DFT results

| Formula | Space group | System | Functional | Result |
|---|---|---|---|---|
| Al3In4N7 | R3m, no. 160 | - | PBEsol | harmonic mean of the directional hole effective masses 0.655 m₀ |
| Ag2Ta2C | R-3m, no. 166 | - | r2SCAN+SOC | volume per atom 15.4 A^3/atom |
| ordered Ge0.5Si0.5O2 | Cmmm, no. 65 | constrained to the SnSiO4 lattice | PBEsol | calculated energy gap 1.13 eV |
| SnCd3Se4 | I4/mmm | - | PET-OMat-S (machine-learned potential) | c44 23.10 GPa; ν_VRH 0.291; polycrystalline longitudinal sound velocity 3.738 km/s; transverse elastic wave velocity in the polycrystal 2.030 km/s; Debye temperature from elastic constants 231.7 K |